Computed values

Formula, Symmetry, Case, Functional, Remark, Result
formation of the C2HF⁺ fragment ion via e⁻ + CHF=CH → C2HF⁺ + H + 2e⁻ in the gas phase, -, parent molecule: 2-fluorovinyl radical, PBE0-D3(BJ)//ωB97X-D3(BJ), not checked against measurements, thermochemical threshold energy at 0 K 13.12 eV
gaseous SbO(OH)⁺, -, "doublet, cation of: hydroxooxoantimony", ωB97X-D3(BJ), -, shortest Sb-O distance (center to ligand) 1.871 Å; longest Sb-O distance (center to ligand) 1.920 Å; O-Sb-O angle 96 degrees
one Sr atom on free-standing graphene with a divacancy whose 4 rim atoms are replaced by N, -, -, rev-vdW-DF2 on r2SCAN+rVV10 geometries, not checked against measurements; leaving the opening costs more, barrier to pass through the sheet from where it lands 3.60 eV
gaseous WCl5(AsH3)⁻, -, "triplet, anion of: (arsine)pentachlorotungsten", PBE0-D3(BJ)//ωB97X-D3(BJ), "the singlet is spin-contaminated, so the true gap is probably about twice this", electronic energy of the singlet relative to the triplet 0.31 eV
InGaZnO4 in the amorphous state, -, "105-atom supercells, 5 samples", r2SCAN+rVV10, a learned potential made the glass, density 6.11 g/cm³
a-HfO2 with a surface OH coverage of 6.7 per nm², -, "reaction O-H* + Ru(EtCp)2 → O-Ru(EtCp)* + EtCpH (Ru(EtCp)2 = bis(ethylcyclopentadienyl)ruthenium) at a full inhibitor layer of trimethoxy(propyl)silane (bound by Si(nPr)(OMe)3 + H* → SiC5H13O2* + CH4O; 2.5 per nm²), less one molecule per cell,, 1.19 nm² slab cell, gas phase at 10 Pa", transition-state theory on HSE06-D3(BJ)//r2SCAN+rVV10, "not checked against measurements; a surface atom is drawn up, over an unknown barrier; an unconfirmed saddle; one patch of a glass that a learned potential made; the separated products may be too high; with estimated vibrations", "log10 of the net rate per site in s⁻¹, ignoring competing reactions (150 °C) -34.0; log10 of the net rate per site in s⁻¹, ignoring competing reactions (250 °C) -26.8; log10 of the net rate per site in s⁻¹, ignoring competing reactions (350 °C) -22.3"
Cu_n cluster (n = 2) adsorbed on a 1T-phase SnS2 monolayer, -, "most stable cluster geometry obtained, surface reaction not included", HSE06+D3(BJ)//r2SCAN+rVV10, the same calculation in r2SCAN+rVV10 missed its lab check; a much lower form may have been missed; the flat form isn't level, binding energy per atom against isolated adatoms (positive if bound) -0.11 eV; energy to detach one atom as an isolated adatom -0.21 eV; binding energy per atom against free atoms (positive if bound) 2.56 eV
"isolated Ir atom on defective free-standing ML 1H-NbS2 (one V_S, upper S sublayer)", -, transition state for permeation through the layer, rev-vdW-DF2, -, height above the sheet's mid-plane -0.67 Å; Bader charge of Ir -0.22 e; Hirshfeld moment of Ir 0.00 μB; net spin moment 0 μB; shortest Ir-S distance 2.29 Å; shortest Ir-Nb distance 2.63 Å
Si substituting for Al at the RuAl(110)/N-terminated TiN(111) coincidence interface, -, "optimal segregation site, A = 1.64 nm² per solute, coincidence lattice of 13:21 surface meshes, azimuthal rotation 11.3°, TiN strained by 1.7% and -1.2%", r2SCAN, "an idealized interface, with no sites tried inside the TiN", shortest Si-Ru distance from the solute 2.44 Å; shortest Si-Al distance from the solute 2.91 Å; Bader charge of the Si solute 0.59 e; Voronoi volume of the Si solute 12.6 Å³
the aqueous cleavage of the Ge-Ge bond of Ge(GeH3)3-GeH3 (a cluster model of germanium) by F⁻, -, "3 further explicit waters, etchant at 1 mol/L, direct path with no adduct", r2SCAN-D4/SMD//B3LYP-D4, this method missed its lab check; the change with temperature is unreliable; ωB97M-V's barriers for Ge and SiGe are far above those from measured etch rates, "log10 of the Eyring rate per bond in s⁻¹ (80 °C, 1 mol/L of etchant) -12.4"
pristine Al(111), -, "O atom (bonded to H and C, and to Al of the surface; donating an H bond to O) of intact adsorbed acetylacetone (enol), 0.91 nm⁻² coverage", r2SCAN+rVV10, -, bond length O-H 0.99 Å; bond length O-C 1.54 Å; bond length O-Al (to the surface) 1.95 Å; hydrogen-bond length from H to its acceptor (donated to O) 1.80 Å; height above the adsorbate-free surface's top heavy atom 2.1 Å
Sn at the coincidence interface of Cu(111) with bcc Ta(110), -, "one solute atom per 0.78 nm², matched at 14:10 surface cells, rotated by 10.2°, Ta strained by 3.1% and -2.7%", r2SCAN, "this method missed its lab check; an idealized interface, with no sites tried inside the Ta; the conductor would break within itself first", Rice-Wang change in the work of separation per solute atom (negative if embrittling) (solute on the Ta fracture surface) -0.79 eV; change in the work of separation per area (solute on the Ta fracture surface) -0.16 J/m²
Cu at the coincidence-lattice interface of Ru(0001) on Ti(0001), -, "A = 1.01 nm² per solute, coincidence lattice of 16:13 surface meshes, azimuthal rotation 13.9°, Ti strained by 2.2% and 2.2%", r2SCAN, "this method missed its lab check; an idealized interface, with no sites tried inside the Ti; the conductor would break within itself first", Rice-Wang change in the work of separation per solute atom (negative if embrittling) (solute on the Ti fracture surface) 0.03 eV; change in the work of separation per area (solute on the Ti fracture surface) 0.00 J/m²
Si-terminated TiSi(210) (lattice constants b < c < a) with adsorbed SiH3Cl, -, -, rev-vdW-DF2, -, zero-point energy change on adsorption 0 eV; net Bader charge on the adsorbate -0.72 e; work function change on adsorption (one adsorbate per 0.97 nm²) 0.16 eV; highest harmonic wavenumber of the adsorbate 2150 cm-1
Mo, Im-3m, "under uniaxial compression along [110], all other stress components relaxed", r2SCAN, -, "shortest Mo-Mo distance (among the unstrained crystal's neighbours, at the highest stress) 2.57 Å; longest Mo-Mo distance (among the unstrained crystal's neighbours, at the highest stress) 3.33 Å"
OH-covered wurtzite CoO(0001) (5.7 bridging OH/nm²) as a model for the native oxide on Co, -, "full inhibitor layer of aniline (bound by aniline + OH* → C6H6N* + H2O), 1.40 nm² surface unit cell, packing density 3.6 molecules/nm²", r2SCAN+rVV10, -, highest occupied level of the slab (relative to vacuum) -4.07 eV; lowest unoccupied level of the slab (relative to vacuum) -3.14 eV
ligand-exchange pathway from SiH(CH3)3 + Zn(C2H5)2 to Si(CH2CH3)(CH3)3 + ZnH(C2H5) in the gas phase, -, -, r2SCAN-D4//ωB97X-D3(BJ), not checked against measurements, "activation enthalpy at 298 K (from separated reactants, singlet path) 125.8 kJ/mol"
gaseous SbF2Cl, -, name: chlorodifluoroantimony, binary-encounter-Bethe (BEB) theory on Hartree-Fock orbitals with an ωB97M-V threshold, not checked against measurements, "electron-impact ionization rate coefficient (Maxwellian electrons, kT = 2 eV) 8.2e-17 m³/s; electron-impact ionization rate coefficient (Maxwellian electrons, kT = 3 eV) 9e-16 m³/s; electron-impact ionization rate coefficient (Maxwellian electrons, kT = 5 eV) 7.4e-15 m³/s; electron-impact ionization rate coefficient (Maxwellian electrons, kT = 10 eV) 4.6e-14 m³/s"
"O_i defect in amorphous In-Ga oxide, cation ratio In:Ga = 1:5", -, "at a site where it rests at charge 0 as a peroxide ion, with O bonded to Ga at 1.94 Å, Ga at 1.95 Å, and O bonded to Ga at 1.94 Å, Fermi level at the conduction band minimum, against ½O2", DD-PBE0, "a learned potential made the glass; not checked against measurements, and a related check on crystals missed; one site in one model; includes a lasting rearrangement of the glass", formation energy (charge -2) -2.31 eV
electron-impact cracking of InHBr2 gas to InHBr⁺ + Br + 2e⁻, -, -, CCSD(T)//ωB97X-D3(BJ), not checked against measurements, thermochemical threshold energy at 0 K 10.65 eV
single iodine solute atom on a substitutional site 3.7 Å below the (100) surface of rhodium, -, -, r2SCAN+rVV10 on rescaled rev-vdW-DF2 geometries, the same calculation in rev-vdW-DF2 missed its lab check on pure metals, "substitution energy (I taken from gaseous HI minus ½ H2, Rh returned to solid Rh) 2.44 eV"
ZnCl⁻ + SiCl3⁺ ion-pair channel of gas-phase Zn(SiCl3)Cl under electron impact, -, -, ωB97M-V//ωB97X-D3(BJ), not checked against measurements, thermochemical threshold energy at 0 K 8.71 eV
2H-AlN, -, Fe-for-Al substitution, DD-RSH-CAM, this method missed its lab check on levels, zero phonon line (hole capture at charge -1) 4.20 eV; relaxation energy (hole capture at charge -1) 0.81 eV; mean phonon energy (hole capture at charge -1) 87 meV; lower bound on the Huang Rhys factor (hole capture at charge -1) 9.3; classical barrier to nonradiative capture (hole capture at charge -1) 3.55 eV; emission peak if radiative (hole capture at charge -1) 3.39 eV
gaseous Y(OH)3, -, name: trihydroxoyttrium, ωB97M-V//ωB97X-D3(BJ), -, O 2p share of the orbital emptied by vertical ionization 99 %; root-mean-square radius of the orbital emptied by vertical ionization 2.2 Å
monoclinic ZrO2, -, "interstitial N, charge +2, spin 1/2, about C1 symmetry, nucleus: O with 1 N at 1.36 Å and 3 Zr at 2.26 to 2.44 Å, 1.36 Å from the atom with the most spin", HSE06, -, net p spin on the atom (in its PAW sphere) 0.086 electrons
S replacing Ti at the coherent interface between C54-TiSi2(001) and O-terminated α-quartz SiO2(0001), -, "solute coverage of one atom per 0.59 nm², surface unit cells matched 1:1, relative rotation 0.1°, -2.9% and -3.4% strain on SiO2, a < b < c setting", r2SCAN, "not checked against measurements; an idealized interface, with no sites tried inside the SiO2; a lower, rearranged form isn't counted; the fracture surfaces are metastable; the host has moments that may be an artifact; the conductor would break within itself first; the bare oxygen-rich face may have a lower form", free-surface segregation energy from a substitutional site in bulk TiSi2 (negative if bound) (solute on the TiSi2 fracture surface) -6.36 eV
aqueous [BF3(H2O)] complex, -, "tetrahedral shape, 2S + 1 = 1", B3LYP-D4/C-PCM with no outer waters, -, O-H bond length of the most positive H 0.977 Å; zero-point energy 99.1 kJ/mol; coordination number of B 4
gas-phase reaction Bi(NiPr2)3 → Bi(NiPr2)2 + NiPr2, -, -, a collision-limit estimate on ωB97M(2)//PBE0-D3(BJ), not checked against measurements, log10 of an upper bound on the high-pressure rate constant in s⁻¹ (200 °C) 3.8; log10 of an upper bound on the high-pressure rate constant in s⁻¹ (300 °C) 6.9; log10 of an upper bound on the high-pressure rate constant in s⁻¹ (400 °C) 9.1
pristine TiN(100), -, "reaction MoCl5 → MoCl5* (between the inhibitors) at a full inhibitor layer of 1-hexyne (bound by BuCCH → C6H9* + ½ H2; 5.6 per nm²), 1.78 nm² slab cell, gas phase at 10 Pa", transition-state theory on rev-vdW-DF2//r2SCAN+rVV10, "not checked against measurements; from a constrained structure, not a true saddle; the adsorbed precursor is ionized, so this holds only at about one per cell; the inhibitors move aside, over an unknown barrier; the top may be a constrained point on the way into the layer; with estimated vibrations", log10 of the rate constant of the reaction from the adsorbed state in s⁻¹ (400 °C) 2.8
water-induced Si–Si bond scission in the Si(OH)3-SiH3 cluster model of silicon in aqueous solution, -, "model with 4 extra explicit waters, reacting associatively in pure water", ωB97M-V/C-PCM//B3LYP-D4, this method missed its lab check, "Gibbs energy of the reactant complex relative to the separated reactants (25 °C) 11.9 kJ/mol; Gibbs energy of the intermediate relative to the separated reactants (adduct, 25 °C) 54.7 kJ/mol; Gibbs energy of the second transition state relative to the separated reactants (Si-Si breaks and 2 H transfers, 25 °C) 98.0 kJ/mol; Gibbs energy of the product complex relative to the separated reactants (25 °C) -97.9 kJ/mol"
gas-phase reaction Ru(EtCp)2 + H2O → Ru(EtCp)(OH) + EtCpH, -, -, transition-state theory on PBE0-D3(BJ), not checked against measurements; the saddle lies below the separated products; the barrier from the reactants' complex may be much higher, log10 of the rate per molecule in s⁻¹ under 100 Pa of the co-reactant (200 °C) -19.6; log10 of the rate per molecule in s⁻¹ under 100 Pa of the co-reactant (300 °C) -15.1; log10 of the rate per molecule in s⁻¹ under 100 Pa of the co-reactant (400 °C) -12.5
gas-phase abstraction Ni(tmeda)Cl2 + CH3 → Ni(CH3N(CH3)CH2CHN(CH3)CH3)Cl2 + CH4, -, tmeda: tetramethylethylenediamine, PW6B95-D3(BJ)//ωB97X-D3(BJ), the same calculation in ωB97M-V missed its lab check on transition metals' reaction enthalpies; spin-contaminated, reaction enthalpy at 298 K -90.0 kJ/mol